Simulation summary

InAl$_{3}$P$_{4}$ [P$\bar{4}$3m], Ba atom occupying an In lattice site (Ba$_{In}$), chemically ordered alloy; r2SCAN (remark: this charge state isn't settled); barium Bader net charge at a total defect charge of +2 1.37 e